| Formula | Symmetry | Functional | Result | measured |
|---|---|---|---|---|
| beta-brass (CuZn) | Pm-3m | rev-vdW-DF2 | length of lattice vector a 2.944 Å | a = 2.94 Å (β', B2, phase below 450 °C) |
| tetragonal Ta$_2$MgO$_6$ | P4$_2$/mnm | PBE0 | enthalpy of formation -2.99 eV/atom | - |